DFT results

According to r²SCAN, the (110) surface plane of B20 AlPd (3.4 Å thick film) has a mean NN distance of 2.444 angstrom, a slab thickness d between the centres of the outermost atoms of 2.951 angstrom and a minimum nearest-neighbour distance of 2.409 angstrom.

At the r²SCAN level, the (101̄1) surface plane of LaC₈ in P6/mmm, no. 191 (9.5 Å thick film) shows a mean NN distance of 1.542 angstrom, a slab thickness d between the centres of the outermost atoms of 7.448 angstrom and a minimum nearest-neighbour distance of 1.421 angstrom.

According to PBEsol, the (11-20) surface of AgCl in R3m (10.4 Å film) has a mean NN distance of 2.465 angstrom, a slab thickness d between the centres of the outermost atoms of 9.095 angstrom and a minimum nearest-neighbour distance of 2.430 angstrom.

According to r²SCAN, the (001) surface plane of SnSr₂ in Pnma, no. 62 (20.0 Å thick film) has a mean NN distance of 3.352 angstrom, a slab thickness d between the centres of the outermost atoms of 18.34 angstrom and a minimum nearest-neighbour distance of 3.298 angstrom.